formula & functional & remark & result \\
\hline
the reaction NBN* → BN* + N* on Mo(110) & r2SCAN+rVV10//rev-vdW-DF2 & the same calculation in rev-vdW-DF2 missed its lab check & reaction barrier measured from the adsorbed reactant 1.04 eV \\
the reaction AlClI2* → AlI2* + Cl* on Al-terminated Al3Ti(110) & RPBE//rev-vdW-DF2 & - & reaction barrier measured from the adsorbed reactant 0.16 eV; transition-state level on the energy profile, with the gas-phase reactant as zero -1.16 eV \\
the reaction CCHCH(O)CHC* → CCHCHCHC* + O* on Ir(111) & RPBE//rev-vdW-DF2 & - & reaction barrier measured from the adsorbed reactant 0.51 eV \\
the reaction Rh(CF3C(O)CC(CF3)O)* → Rh* + CF3C(O)CC(CF3)O* on Rh(211) & optB88-vdW//rev-vdW-DF2 & the same calculation in rev-vdW-DF2 missed its lab check; an earlier saddle may be higher & reaction barrier measured from the adsorbed reactant 0.57 eV \\
the reaction CH2CNHCH* → CH2CNHC* + H* on Ru(0001) & rev-vdW-DF2 & this method missed its lab check & reaction barrier measured from the adsorbed reactant 0.46 eV \\
decomposition of adsorbed CH3C(C)CH to adsorbed CH3CCH and adsorbed atomic carbon on Al/Sc-terminated Al3Sc(111) & optB88-vdW//rev-vdW-DF2 & the same calculation in rev-vdW-DF2 missed its lab check & reaction barrier measured from the adsorbed reactant 1.34 eV \\
cyclo[CH(SiI3)CHCHCHCH]* → cyclo[CH(SiI2)CHCHCHCH]* + I* on Si-terminated C54-TiSi2(111) & rev-vdW-DF2 & this method missed its lab check; the barrier may be too low, as DFT didn't follow the whole path & reaction barrier measured from the adsorbed reactant 0.63 eV; transition-state level on the energy profile, with the gas-phase reactant as zero -0.35 eV \\
reaction CuO(Cp)* → Cu(Cp)* + O* on Cu(111) & r2SCAN+rVV10//rev-vdW-DF2 & the same calculation in rev-vdW-DF2 missed its lab check; the saddle has no imaginary mode on a rigid slab & reaction barrier measured from the adsorbed reactant 0.34 eV \\
surface scission of the Al–N(CH3)3 bond, Al(N(CH3)3)* → Al* + N(CH3)3*, on NiAl(110) with mixed Al/Ni termination & optB88-vdW//rev-vdW-DF2 & the same calculation in rev-vdW-DF2 missed its lab check & reaction barrier measured from the adsorbed reactant 0.91 eV \\